amorphous InGaZnO4, Zn atom (bonded to 4 O; 3.79 Å from the defect) at an O vacancy holding one H (charge -1; as H on metal; the missing O was bonded to 1 In, 1 Ga and 1 Zn; nearest metals Ga at 1.4 Å, In at 1.7 Å, Zn at 2.2 Å, Zn at 3.3 Å and In at 3.5 Å) / DFT (r2SCAN) (remark: not checked against measurements; a learned potential made the glass; metals trap two of the electrons, and in HSE06 such forms are almost never as stable as charge +1; without the cell's charged background, about 0.2 eV higher per unit of positive charge; with the core hole its sign may differ) / initial-state Zn 1s binding-energy shift (relative to its element's mean in the defect-free film) 0.03 eV / initial-state Zn 1s binding-energy shift (relative to the same atom without the defect) 0.19 eV